We ran r²SCAN + spin-orbit coupling on electrons in InAsS3 [Cmc21] (remark: The undoped crystal's own electrons and holes change the coefficient by 10 μV/K or more up to 10¹⁸ per cm³ at 900 K, and the second set's often at heavier doping and lower temperature too. Those values hang on the gap, and on giving electrons and holes the same relaxation time. r2SCAN usually makes a gap too narrow. HSE06 gives these bands a gap of 1.48 eV) and found that its thermoelectric power (TEP) at 300 K with doping of 1e+18 per cubic centimetre is -452 uV/K, its thermoelectric power (TEP) at 300 K with doping of 1e+19 per cubic centimetre is -259 uV/K, its thermoelectric power (TEP) at 300 K with doping of 1e+20 per cubic centimetre is -102 uV/K and its thermoelectric power (TEP) at 300 K with doping of 1e+21 per cubic centimetre is -35 uV/K.
We ran HSE06 + spin-orbit coupling on electrons in Sr4Zn3F14 [P-62m] and found that its thermoelectric power (TEP) at 300 K with doping of 1e+18 per cubic centimetre is -418 uV/K, its thermoelectric power (TEP) at 300 K with doping of 1e+19 per cubic centimetre is -227 uV/K and its thermoelectric power (TEP) at 300 K with doping of 1e+20 per cubic centimetre is -76 uV/K.
When holes in Ag2 F6 Pd1 [P4_2/mnm, no. 136] is calculated with r²SCAN + spin-orbit coupling (remark: The undoped crystal's own electrons and holes change the coefficient by 10 μV/K or more up to 10¹⁸ per cm³ at 600 K and up to 10²⁰ at 900 K, and the second set's often at heavier doping and lower temperature too. Those values, of which some even have their sign reversed, hang on the gap, and on giving electrons and holes the same relaxation time. r2SCAN usually makes a gap too narrow. HSE06 gives these bands a gap of 1.92 eV; The holes are so heavy that they may hop rather than move in bands, which the calculation assumes), the thermoelectric power (TEP) at 300 K with doping of 1e+18 per cubic centimetre is 790 uV/K, the thermoelectric power (TEP) at 300 K with doping of 1e+19 per cubic centimetre is 592 uV/K, the thermoelectric power (TEP) at 300 K with doping of 1e+20 per cubic centimetre is 394 uV/K and the thermoelectric power (TEP) at 300 K with doping of 1e+21 per cubic centimetre is 202 uV/K.
We ran r²SCAN + spin-orbit coupling on conduction electrons in Mg1 N2 Ti1 [R-3m, no. 166] (remark: The undoped crystal's own electrons and holes change the coefficient by 10 μV/K or more up to 10¹⁸ per cm³ at 600 K and up to 10¹⁹ at 900 K, and the second set's often at heavier doping and lower temperature too. Those values hang on the gap, and on giving electrons and holes the same relaxation time. r2SCAN usually makes a gap too narrow. HSE06 gives these bands a gap of 1.27 eV) and found that its thermoelectric power (TEP) at 300 K with doping of 1e+18 per cubic centimetre is -526 uV/K, its thermoelectric power (TEP) at 300 K with doping of 1e+19 per cubic centimetre is -329 uV/K, its thermoelectric power (TEP) at 300 K with doping of 1e+20 per cubic centimetre is -149 uV/K and its thermoelectric power (TEP) at 300 K with doping of 1e+21 per cubic centimetre is -42 uV/K.
We ran HSE06 + spin-orbit coupling on electrons in La2ZnSnS5 [Cmc21] and found that its thermoelectric power (TEP) at 300 K with doping of 1e+18 per cubic centimetre is -488 uV/K, its thermoelectric power (TEP) at 300 K with doping of 1e+19 per cubic centimetre is -292 uV/K, its thermoelectric power (TEP) at 300 K with doping of 1e+20 per cubic centimetre is -117 uV/K and its thermoelectric power (TEP) at 300 K with doping of 1e+21 per cubic centimetre is -19 uV/K.
We ran HSE06 + spin-orbit coupling on holes in Ba1 Ga2 Se4 [Cccm, no. 66] and found that its thermoelectric power (TEP) at 300 K with doping of 1e+18 per cubic centimetre is 506 uV/K, its thermoelectric power (TEP) at 300 K with doping of 1e+19 per cubic centimetre is 315 uV/K, its thermoelectric power (TEP) at 300 K with doping of 1e+20 per cubic centimetre is 163 uV/K and its thermoelectric power (TEP) at 300 K with doping of 1e+21 per cubic centimetre is 58 uV/K.
We ran HSE06 on conduction electrons in C3 N6 Sm2 [C2/m, no. 12] and found that its thermoelectric power (TEP) at 300 K with doping of 1e+18 per cubic centimetre is -593 uV/K, its thermoelectric power (TEP) at 300 K with doping of 1e+19 per cubic centimetre is -395 uV/K, its thermoelectric power (TEP) at 300 K with doping of 1e+20 per cubic centimetre is -201 uV/K and its thermoelectric power (TEP) at 300 K with doping of 1e+21 per cubic centimetre is -38 uV/K.
We ran HSE06 + spin-orbit coupling on holes in Mg4 S1 Te3 [Pmm2, no. 25] and found that its thermoelectric power (TEP) at 300 K with doping of 1e+18 per cubic centimetre is 543 uV/K, its thermoelectric power (TEP) at 300 K with doping of 1e+19 per cubic centimetre is 344 uV/K, its thermoelectric power (TEP) at 300 K with doping of 1e+20 per cubic centimetre is 148 uV/K and its thermoelectric power (TEP) at 300 K with doping of 1e+21 per cubic centimetre is 20 uV/K.
We ran HSE06 + spin-orbit coupling on conduction electrons in F3 O1 Sb1 [P-1, no. 2] and found that its thermoelectric power (TEP) at 300 K with doping of 1e+18 per cubic centimetre is -446 uV/K, its thermoelectric power (TEP) at 300 K with doping of 1e+19 per cubic centimetre is -252 uV/K, its thermoelectric power (TEP) at 300 K with doping of 1e+20 per cubic centimetre is -92 uV/K and its thermoelectric power (TEP) at 300 K with doping of 1e+21 per cubic centimetre is -22 uV/K.
When holes in cubic SrTiO3 [Pm-3m] is calculated with r²SCAN + spin-orbit coupling, the thermoelectric power (TEP) at 300 K with doping of 1e+18 per cubic centimetre is 716 uV/K, the thermoelectric power (TEP) at 300 K with doping of 1e+19 per cubic centimetre is 518 uV/K, the thermoelectric power (TEP) at 300 K with doping of 1e+20 per cubic centimetre is 322 uV/K and the thermoelectric power (TEP) at 300 K with doping of 1e+21 per cubic centimetre is 146 uV/K.
When holes in Ag1 Rb2 S4 V1 [Fddd, no. 70] is calculated with r²SCAN + spin-orbit coupling, the thermoelectric power (TEP) at 300 K with doping of 1e+18 per cubic centimetre is 626 uV/K, the thermoelectric power (TEP) at 300 K with doping of 1e+19 per cubic centimetre is 428 uV/K, the thermoelectric power (TEP) at 300 K with doping of 1e+20 per cubic centimetre is 237 uV/K and the thermoelectric power (TEP) at 300 K with doping of 1e+21 per cubic centimetre is 87 uV/K.
When holes in rhombohedral caesium lead fluoride is calculated with r²SCAN + spin-orbit coupling, the thermoelectric power (TEP) at 300 K with doping of 1e+18 per cubic centimetre is 456 uV/K, the thermoelectric power (TEP) at 300 K with doping of 1e+19 per cubic centimetre is 261 uV/K, the thermoelectric power (TEP) at 300 K with doping of 1e+20 per cubic centimetre is 95 uV/K and the thermoelectric power (TEP) at 300 K with doping of 1e+21 per cubic centimetre is 28 uV/K.